DFT results

1. GaAs (F-43m), perfect 60° dislocation, Burgers vector 1/2⟨110⟩, line along ⟨110⟩, glide plane (111), core structure: Ga core: glide set, with a 5/7 ring and a single period; As core: glide set, with a 5/7 ring and its core atoms paired along the line, dipole array with cores 20 Å apart: r²SCAN (remark: not checked against measurements) minimum Ga-As bond length at the Ga core 2.38 angstrom, longest Ga–As bond length in the Ga dislocation core 2.65 angstrom, homonuclear Ga-Ga bond length, Ga core 2.42 angstrom